Simulation summary

rev-vdW-DF2 run on adsorbed cyclo-C(CHCH₃)CHCHCHCH on the (100) surface of rhodium finished: closest C(ads)–Rh(surf) contact = 2.12 Å, longest carbon-carbon bond length in the adsorbate = 1.50 Å